Simulation summary

Within DFT-PBE, a freestanding sheet of PAsO4 is found to have a theoretical max. energy gap near E_F of 4.375 eV and a theoretical occupied-unoccupied gap of 4.375 eV.
Within DFT-PBEsol, the (010) surface of ZrGeSi in Fdd2 (4.6 Å film) (remark: doubtful: it includes the strain energy of another functional's geometry) is found to have a surface energy of 1.7 J/m^2.
Within r2SCAN+rVV10, an Al-on-Ti substitution (AlTi) in 1T-titanium diselenide in P-3m1 (site fraction 1/9) is found to have a near-Fermi-level density of states (DOS, window half-width ≈ 0.4 eV) of 0.205 states/eV per atom.
In the lab, PdSi (Pnma) shows a formation enthalpy of -57.7 kJ/mol (298 K). palladium monosilicide (PdSi) in P2_13 was studied in PET-OMAD-S (machine-learned potential), where its formation energy from the elements equals -0.5 eV/atom.
Within DFT-PBE, the (11-20) surface of VNiF in R3m (6.6 Å film) is found to have a work function of 3.9 eV.
Within revPBE, a Cu-on-Ni substitution (CuNi) in B2 NiGa in Pm-3m (site fraction 1/16) (remark: doubtful: it includes the strain energy of another functional's geometry) is found to have a substitution energy E_sub of 0.7 eV.
Within DFT-r2SCAN, neutral In on the Al site (InAl) in InAlSb2 in P3m1 (36-site supercell) is found to have a theoretical max. energy gap near E_F of 0.826 eV and a theoretical occupied-unoccupied gap of 0.826 eV.
silicon carbide (SiC) in Imm2 (ε_biaxial = +2.25%, strain plane (110)) was studied in DFT-PBE, where its unit cell dimension a equals 3.079 Å, its b-axis lattice constant equals 3.166 Å and its lattice parameter c equals 4.478 Å.